Relaxed structures from a DFT study of F on O's site next to La on Hf's site in HfO2 (P21/c); on the O site with 3 Hf at a mean 2.08 Å

They can include metastable forms, forms that only their symmetry keeps from distorting, and reference structures, such as a clean host or a free molecule. Many lattices were held, and may come from another functional. Learned potentials proposed many of the starting structures, and made any amorphous part.

A supercell with the defect (1 F, 47 Hf, 1 La and 95 O atoms, charge -1, net moment 1 μB), relaxed in HSE06:
144
Lattice="-4.2489 10.3633 -5.2169 4.2489 10.3633 5.2169 11.0918 -5.1816 -5.2374" pbc="T T T"
La 7.758 5.267 -8.958
O 6.071 6.586 -7.861
O 6.512 3.717 -7.679
O 6.664 9.042 -7.73
O 8.467 0.862 -7.038
O 3.329 6.023 -7.023
O 8.468 11.249 -7.027
O 8.566 6.098 -6.89
Hf 5.09 10.13 -6.762
Hf 5.058 4.967 -6.743
Hf 7.289 2.353 -6.299
Hf 7.299 7.544 -6.287
Hf 2.197 7.559 -6.32
O 9.024 3.451 -6.069
O 9.013 -1.699 -6.036
O 3.894 3.46 -6.013
O 3.922 8.618 -6.042
O -1.227 8.659 -6.006
O 9.002 8.672 -5.985
O 10.857 -3.838 -5.466
O 10.851 1.262 -5.356
O 0.641 6.432 -5.352
O 5.732 1.25 -5.336
O 5.731 6.416 -5.304
O 10.88 6.447 -5.311
O 0.622 11.619 -5.328
O 5.723 11.594 -5.345
O 10.842 11.571 -5.34
O 6.217 3.921 -5.11
O 1.119 9.101 -5.121
O 6.21 9.097 -5.111
O 8.041 1.72 -4.416
O 2.932 6.914 -4.422
O 8.016 6.939 -4.367
O 2.935 12.071 -4.43
O 8.005 12.067 -4.434
F -2.113 12.31 -4.427
Hf 9.772 -2.376 -4.15
Hf 9.76 2.807 -4.163
Hf 9.695 13.12 -4.169
Hf 4.639 13.164 -4.155
Hf -0.284 13.353 -4.165
Hf 4.653 2.812 -4.138
Hf -0.41 7.957 -4.145
Hf 4.653 7.987 -4.138
Hf 9.754 7.993 -4.135
Hf 6.872 0.202 -3.698
Hf 11.999 0.212 -3.693
Hf 1.782 5.402 -3.709
Hf 6.866 5.391 -3.698
Hf 11.979 5.41 -3.704
Hf 1.749 10.58 -3.681
Hf 6.851 10.561 -3.696
Hf 11.977 10.576 -3.72
Hf 6.866 15.756 -3.713
O 8.598 4.327 -3.451
O 8.595 -0.88 -3.437
O 3.481 4.317 -3.417
O -1.335 9.538 -3.383
O 3.498 9.508 -3.431
O 8.583 9.498 -3.408
O 3.486 14.671 -3.433
O 8.583 14.685 -3.441
O 10.404 11.641 -2.75
O 5.304 1.327 -2.731
O 10.409 1.338 -2.747
O 0.202 6.505 -2.729
O 5.31 6.523 -2.719
O 10.412 6.514 -2.727
O 5.31 11.698 -2.737
O 0.235 11.755 -2.699
O 5.302 16.885 -2.742
O 5.781 -1.337 -2.504
O 5.789 3.839 -2.534
O 10.885 3.848 -2.526
O 0.673 3.866 -2.523
O 0.819 9.014 -2.453
O 5.79 9.026 -2.504
O 10.899 9.017 -2.51
O 5.792 14.205 -2.511
O 0.725 14.251 -2.466
O 7.621 0.829 -1.827
O 7.605 6.022 -1.794
O 2.515 6.052 -1.82
O 12.725 6.069 -1.838
O 2.526 11.242 -1.805
O 7.61 11.233 -1.809
O 2.509 16.415 -1.807
O 2.478 0.877 -1.744
Hf 4.219 15.329 -1.561
Hf 4.216 -0.209 -1.513
Hf -0.91 4.984 -1.525
Hf 4.249 4.983 -1.518
Hf 9.327 4.959 -1.542
Hf 9.331 10.147 -1.541
Hf -0.831 10.157 -1.483
Hf 4.224 10.151 -1.538
Hf -0.918 15.319 -1.516
Hf 1.306 2.451 -1.179
Hf 6.452 2.353 -1.111
Hf 11.508 2.374 -1.113
Hf 1.356 7.547 -1.078
Hf 6.449 7.554 -1.089
Hf 11.55 7.561 -1.091
Hf 1.333 12.741 -1.08
Hf 6.436 12.74 -1.092
Hf 1.313 17.905 -1.102
O 8.211 3.399 -0.861
O 3.085 3.479 -0.818
O 13.164 3.494 -0.827
O 3.071 8.64 -0.797
O 8.165 8.638 -0.814
O 3.057 13.825 -0.819
O 9.986 6.437 -0.126
O 4.88 6.483 -0.124
O 4.88 11.626 -0.135
O 5.565 3.912 0.019
O 0.093 19.319 -0.042
O 0.263 3.933 0.095
O 10.455 3.927 0.101
O 0.243 9.109 0.125
O 5.372 9.13 0.1
O 10.466 9.104 0.102
O 0.246 14.27 0.123
O 5.36 14.295 0.099
O 2.084 6.899 0.809
O 7.169 6.933 0.805
O 12.302 6.898 0.783
O 2.09 12.08 0.801
O 7.174 12.094 0.815
O 2.044 17.315 0.827
Hf 3.805 7.989 1.074
Hf 8.886 7.99 1.075
Hf 3.785 13.18 1.051
Hf 5.972 5.396 1.512
Hf 6.008 10.578 1.517
O 2.608 9.495 1.801
O 7.732 9.515 1.813
O 2.621 14.69 1.795
O 2.567 4.285 1.869
O 4.464 11.722 2.448
O 4.421 6.537 2.511
O 4.935 9.044 2.685
Hf 3.327 10.131 3.662
